DFT results

Within GFN1-xTB (tight binding), trigonal GaIn5N6 (P3m1) (under uniaxial strain of +1% in the [0001] direction) is found to have a strain-induced change in total energy of 0.570 meV atom⁻¹ and a σ (uniaxial, tension positive) of 1.107 GPa.

Within optB88-vdW, tetragonal TiHf2SiO8 (I-4m2) (under uniaxial strain of -2.4% in the [110] direction) is found to have a strain-induced change in total energy of 3.002 meV atom⁻¹ and a σ (uniaxial, tension positive) of -3.448 GPa.

rhombohedral TaLi7O6 (R3) (under uniaxial strain of -0.5% in the [0001] direction) was studied in DFT-LDA, where its strain-induced change in total energy equals 0.151 meV atom⁻¹ and its σ (uniaxial, tension positive) equals -0.795 GPa.

Within r²SCAN, trigonal Cu2Ru4Ta3Ti3 (P-3m1) (+2.4% equibiaxial strain in (0001)) (remark: doubtful) is found to have a strain-induced change in total energy of 18.30 meV atom⁻¹.

tetragonal AlPO4 (aluminium orthophosphate) (I-4) (under uniaxial strain of +2.4% in the [110] direction) was studied in GGA-PBEsol, where its strain-induced change in total energy equals 0.567 meV atom⁻¹ and its σ (uniaxial, tension positive) equals 0.875 GPa.

AlBN2 (R3m) (+2% biaxial strain in the (0001) plane) was studied in GGA-PBE, where its strain-induced change in total energy equals 11.07 meV atom⁻¹ and its average in-plane normal stress (+ tensile, − compressive) equals 10.24 GPa.

Within MACE-MPA-0 (machine-learned potential), trigonal RuNb3N4 (P3m1) (+0.75% equibiaxial strain in (0001)) (remark: doubtful: it relaxed to a cell whose proportions differ from the given one's by over 8%) is found to have a strain-induced change in total energy of 0.930 meV atom⁻¹ and an average in-plane normal stress (+ tensile, − compressive) of 1.665 GPa.

Within PET-MAD-S 1.6 (machine-learned potential), a 2D form of GeIn2Te4 (-1.5% equibiaxial in-plane strain) is found to have a strain-induced change in total energy of 3.942 meV atom⁻¹ and a mean normal membrane stress (tension positive) of -1.940 N/m.

tetragonal Sr2AlTaO6 (strontium aluminum tantalate) (P4/mmm) ((001) plane strained biaxially by +1.5%, remaining dimensions unchanged) was studied in r²SCAN, where its strain-induced change in total energy equals 7.417 meV atom⁻¹ and its average in-plane normal stress (+ tensile, − compressive) equals 6.691 GPa.

orthorhombic barium metatitanate (-1.5% equibiaxial strain in (010)) was studied in PET-OMat-S+D3(BJ) (machine-learned potential), where its strain-induced change in total energy equals 5.894 meV atom⁻¹ and its average in-plane normal stress (+ tensile, − compressive) equals -4.974 GPa.

Within PET-OMat-S (machine-learned potential), a sheet of NbMoS4 (-2% biaxial strain in its plane) is found to have a strain-induced change in total energy of 9.710 meV atom⁻¹ and a mean normal membrane stress (tension positive) of -2.561 N/m.

tetragonal Ti2ZrBa3O9 (P4/mmm) (+1% equibiaxial strain in (001)) was studied in rigid-ion Morse (force field), where its strain-induced change in total energy equals 2.412 meV atom⁻¹ and its average in-plane normal stress (+ tensile, − compressive) equals 2.807 GPa.